Q: What does MACE-MPA-0 (machine-learned potential) give for KBiHf2O6 in I-42m?
A: The volume is 13.8 Å³/atom.

Task: estimate the PBEsol result for hexagonal ordered Hf0.5Zr0.5 in P-6m2, no. 187 ((0001) in-plane biaxial strain of +1%).
Answer: strain normal to the (0001) plane -0.739 %